Calculated properties

formula; system; method; remark; result
hydroxylated bixbyite Y2O3(111), with 3.1 bridging OH per nm²; etch step *Y + *OH + HF(g) + NH3(g) → *Y-F + H2O(g) + NH3(g) (HF turning OH into H2O, with NH3 as the proton's relay), 1.94 nm² cell; ωB97M-V//r2SCAN+rVV10; not checked against measurements; net reaction energy including product desorption, relative to the separated reactants -0.59 eV
the reaction Ni(cyclo[CCHCHCHCH])(CH2CHCH2)* → Ni(CH2CHCH2)* + cyclo[CCHCHCHCH]* on Al-terminated Ni2Al3(10-11); -; rev-vdW-DF2; "this method puts whole depositions too far uphill; an adsorbate's ring lies on the surface, and has nearly left its metal"; ΔE of reaction with adsorbates at infinite separation -0.26 eV
reaction N2H4* → 2 NH2* on Ru(0001) precovered with 3.1 Me-amd per nm²; 1.59 nm² cell, Me-amd: N,N'-dimethylacetamidinate; r2SCAN+rVV10//rev-vdW-DF2; not checked against measurements; ΔE of reaction with adsorbates at infinite separation -2.17 eV
Ge(100)-(2×1), with one H on each dimer atom; "etch step (*Ge)GeBr3 → *GeBr + GeBr2(g) (GeBr2 leaving; once the site has reacted with 2 HBr), 1.28 nm² cell"; RPBE//r2SCAN+rVV10; "r2SCAN+rVV10 missed its lab check on desorption; may include the relief of strain in an etched pit"; reaction energy to separated products -0.15 eV
the reaction Ta(CH3)Cl2* → TaCl2* + CH3* on N-terminated ε-TaN(10-11); -; optB88-vdW//rev-vdW-DF2; this method puts whole depositions too far uphill; ΔE of reaction with adsorbates at infinite separation -0.19 eV
the reaction Ru(acac)* + H* → Ru* + Hacac* on Al/Ru-terminated RuAl(110); Hacac: acetylacetone (enol), acac: acetylacetonate; r2SCAN+rVV10//rev-vdW-DF2; "this method puts whole depositions too far uphill; the slab's lower magnetic state isn't used"; ΔE of reaction with adsorbates at infinite separation 0.93 eV
α-cristobalite SiO2(101) with a single-silanol density of 4.9 nm⁻²; "reaction Mg-O-H* + SiH3(NiPr2) → Mg-O-SiH3* + HNiPr2 (next cycle's ligand exchange; following O-H* + MgCp2 → O-Mg(C5H5)* + CpH and then O-Mg(C5H5)* + H2O → O-Mg(OH)* + CpH; the grafted Mg is bonded to two O and one OH of the surface), 1.63 nm² cell"; rev-vdW-DF2//r2SCAN+rVV10; "not checked against measurements; the by-product is still bonded; the reference surface relaxed to a lower form; the starting fragment isn't quite the equation's; the surface rearranged as it relaxed"; "ΔE (separated reactants → adsorbed products, before desorption) -0.66 eV; ΔE for desorption of the volatile product 0.08 eV"
clean Si(111)-(2×2) with adatoms; "reaction P(SiH3)3(g) → P(SiH3)2* + SiH3* (dissociative adsorption; P(SiH3)2 goes to the Si adatom and SiH3 to the Si rest atom) at an adatom and the nearest rest atom (bare Si and bare Si), 1.54 nm² cell"; RPBE//r2SCAN+rVV10; not checked against measurements; product energy referenced to the separated reactants -1.45 eV
SiH3Cl* → SiH2Cl* + H* on the Ni-terminated (100) surface of δ-Ni2Si (b < a < c setting) with 2.9 PF3/nm² preadsorbed; 1.05 nm² cell; rev-vdW-DF2; "not checked against measurements; an adsorbed state may be short-lived; it may split as it lands; the layer rearranges into a higher form than its reference, and a lower one may exist"; ΔE of reaction with adsorbates at infinite separation -0.38 eV
amidinate ligand transfer to the Cu(111) surface (AlH2(Me-amd)* → AlH2* + Me-amd*); Me-amd: N,N'-dimethylacetamidinate; RPBE//rev-vdW-DF2; this method puts whole depositions too far uphill; ΔE of reaction with adsorbates at infinite separation 0.44 eV
reaction SiC(CH3)(NCH3)2* → Me-amd* + Si* on Ni/Si-terminated NiSi(010) (axes b < a < c); Me-amd: N,N'-dimethylacetamidinate; optB88-vdW//rev-vdW-DF2; "not checked against measurements; the surface itself rearranges; a pose that displaces a surface atom is lower"; ΔE of reaction with adsorbates at infinite separation -1.06 eV
hydroxylated bixbyite In2O3(111) bearing 3.4 bridging OH groups per nm²; reaction O-H* + SiH2Cl2 → O-SiH2Cl* + HCl (first ligand exchange), 1.78 nm² cell; r2SCAN+rVV10; not checked against measurements; energy of reaction ΔE_r at the most favourable site studied (reactants and products both separated) -0.70 eV